crystal  symmetry  case  method  total magnetic moment per atom [μB per atom]
KRhF6  R-3  at 20 GPa  PBEsol+SOC  0.25
TiCrAs₂  #164  -  LDA  0.00